[r²SCAN] beta-Ga2O3 (C2/m), Fe–H complex (Fe_Ga–H_i), +1 charge state, 6-fold coordinated Ga site, Cs symmetry: H–O bond length at the defect = 1.057 angstrom, H···O distance from the defect H atom to the nearest acceptor it points toward = 1.426 angstrom, net integrated spin magnetization = 5 μB
[r²SCAN] HfZrO4 (Pc), Al on Hf's site next to interstitial H, polar orthorhombic phase, Hf and Zr in alternate (001) planes, charge 0, C1 symmetry: H–O bond length at the defect = 0.977 angstrom, H···O distance from the defect H atom to the nearest acceptor it points toward = 1.865 angstrom, mean separation of the defect's aluminum atom from 3 neighbouring oxygen atoms = 1.913 angstrom, net integrated spin magnetization = 0 μB
[PBEsol at r2SCAN's lattice] ferroelectric orthorhombic HfO2, H interstitial (H_i), q = +1, point group C1: H–O bond length at the defect = 0.992 angstrom, H···O distance from the defect H atom to the nearest acceptor it points toward = 1.918 angstrom
[RPBE at r2SCAN's lattice] low quartz (SiO2), vacancy–H complex (V_Si–H_i), q = -1, point group C1 (remark: may depend on the cell's size and k-points): H–O bond length at the defect = 1.069 angstrom, H···O distance from the defect H atom to the nearest acceptor it points toward = 1.431 angstrom, d(O–O) at the defect = 1.507 angstrom
[HSE06 at r2SCAN's lattice] hexagonal La2O3 (P-3m1), H–H complex (H_i–H_i), charge +2, at a 4-fold site of O, C1 but nearly Cs symmetry: defect bond length d_H-O (2nd shortest) = 0.984 angstrom, H···O separation between one of the defect's two hydrogen atoms and the nearest acceptor it points towards = 1.685 angstrom, d_min(H–O) at the defect = 0.983 angstrom, H···O distance from the other of the defect's two H atoms to the nearest acceptor it faces = 1.699 angstrom
[HSE06 at r2SCAN's lattice] HfSiO4 (I41/amd), interstitial H, charge +1, C1 symmetry: H–O bond length at the defect = 0.992 angstrom, H···O distance from the defect H atom to the nearest acceptor it points toward = 1.89 angstrom
[HSE06 at r2SCAN's lattice] bixbyite In2O3 (Ia-3), Al on In's site next to interstitial H, charge +1, C1 symmetry: H–O bond length at the defect = 0.976 angstrom, H···O distance from the defect H atom to the nearest acceptor it points toward = 1.872 angstrom, mean separation of the defect's aluminum atom from 2 neighbouring oxygen atoms = 1.930 angstrom
[RPBE at r2SCAN's lattice] monoclinic ZrO2 (P21/c), vacancy of Zr next to interstitial H, charge -3, C1 symmetry (remark: the structure may be metastable in r2SCAN): H–O bond length at the defect = 0.995 angstrom, H···O distance from the defect H atom to the nearest acceptor it points toward = 1.765 angstrom
[RPBE at r2SCAN's lattice] alpha-Al2O3, Ga–H complex (Ga_Al–H_i), q = +1, point group C1: H–O bond length at the defect = 1.003 angstrom, H···O distance from the defect H atom to the nearest acceptor it points toward = 1.712 angstrom
[PBEsol at r2SCAN's lattice] MgO, H interstitial (H_i), q = +1, C3v: H–O bond length at the defect = 0.993 angstrom, H···O distance from the defect H atom to the nearest acceptor it points toward = 2.165 angstrom
[PBEsol at r2SCAN's lattice] bixbyite Y2O3, Al–H complex (Al_Y–H_i), q = +1, point group C1 (remark: the structure may be metastable in r2SCAN): H–O bond length at the defect = 1.006 angstrom, H···O distance from the defect H atom to the nearest acceptor it points toward = 1.774 angstrom, mean separation of the defect's aluminum atom from 4 neighbouring oxygen atoms = 1.855 angstrom
[RPBE at r2SCAN's lattice] ZnO, Sn–H complex (Sn_Zn–H_i), charge state +1, Cs symmetry: H–O bond length at the defect = 0.982 angstrom, H···O distance from the defect H atom to the nearest acceptor it points toward = 2.094 angstrom
[r²SCAN] anatase TiO2, Al–H complex (Al_Ti–H_i), q = 0, point group C1: H–O bond length at the defect = 0.976 angstrom, H···O distance from the defect H atom to the nearest acceptor it points toward = 2.08 angstrom, mean separation of the defect's aluminum atom from 5 neighbouring oxygen atoms = 1.895 angstrom, net integrated spin magnetization = 0 μB
[HSE06 at r2SCAN's lattice] sinoite (Si2N2O), vacancy–H complex (V_Si–H_i), q = -3, point group C1: H–O bond length at the defect = 0.992 angstrom, H···N distance from the defect H atom to the nearest acceptor it points toward = 1.916 angstrom
[RPBE at r2SCAN's lattice] ZnGaInO4 (P2/m), H interstitial (H_i), row-type Ga/Zn arrangement, net charge +1, symmetry strictly C1 but almost Cs: H–O bond length at the defect = 0.977 angstrom, H···O distance from the defect H atom to the nearest acceptor it points toward = 2.078 angstrom
[r²SCAN] cubic Sc2O3, H interstitial (H_i), q = +1, point group C1: H–O bond length at the defect = 0.998 angstrom, H···O distance from the defect H atom to the nearest acceptor it points toward = 1.691 angstrom, net integrated spin magnetization = 0 μB
[PBEsol at r2SCAN's lattice] rutile SnO2 (P42/mnm), vacancy–H complex (V_Sn–H_i), q = -3, point group C1, approximately Cs (remark: further local modes may be missing): H–O bond length at the defect = 0.996 angstrom, H···O distance from the defect H atom to the nearest acceptor it points toward = 2.321 angstrom